Calculated properties

Within DFT (r2SCAN), Na2Y3(TeO3)4Cl3 (C2/c) is found to have an effective electron mass in the b direction of 1.0 m_0, an electron effective mass at 4° from the a axis of 1.9 m_0 and an electron mass 4° off the ab-plane normal of 2.6 m_0.

Li3CaCrN3 (R-3) was studied in DFT (r2SCAN), where its me* (∥ ab) equals 2.9 m_0.

Within r²SCAN+U, Rb2Ni3PdF12 (R-3m) is found to have a me* (∥ ab) of 13 m_0 and an effective electron mass in the c direction of 4.3 m_0.

AlC4N2H4Br3 (C2/c) was studied in r²SCAN+rVV10, where its electron effective mass at 5° from the a axis equals 3.4 m_0, its effective electron mass in the b direction equals 4.0 m_0 and its electron mass 5° off the ab-plane normal equals 30 m_0.

Within r²SCAN+rVV10, C7H7CaNO6 (C2/c) is found to have an electron effective mass along a direction 5° from [001] of 3.5 m_0, an effective electron mass at 5° to the a* axis of 6.3 m_0 and an effective electron mass in the b direction of 6.9 m_0.

C6H12N2O8 (P21/c) was studied in r²SCAN+rVV10, where its effective electron mass at 14° to the a* axis equals 6.8 m_0, its effective electron mass in the b direction equals 14 m_0 and its electron effective mass along a direction 14° from [001] equals 22 m_0.

Ce3CdAlS7 (P63) was studied in DFT (r2SCAN), where its effective electron mass in the c direction equals 16 m_0.

Within DFT (r2SCAN), Cs3BaMg2H9 (P-3m1) is found to have a me* (∥ ab) of 0.55 m_0 and an effective electron mass in the c direction of 0.53 m_0.

Zn5Se4S (R3m) was studied in DFT (r2SCAN), where its me* (∥ ab) equals 0.15 m_0 and its effective electron mass in the c direction equals 0.15 m_0.

C4H12N2NiO6S2 (P21/c) was studied in r²SCAN+rVV10, where its electron effective mass me* along the a direction equals 11 m_0.

Within r²SCAN+rVV10, Cs2NaAlP2 (Ibam) is found to have an effective electron mass in the c direction of 0.44 m_0, an electron effective mass me* along the a direction of 0.51 m_0 and an effective electron mass in the b direction of 1.5 m_0.

In2S3 (R-3c) was studied in DFT (r2SCAN), where its me* (∥ ab) equals 0.11 m_0 and its effective electron mass in the c direction equals 0.11 m_0.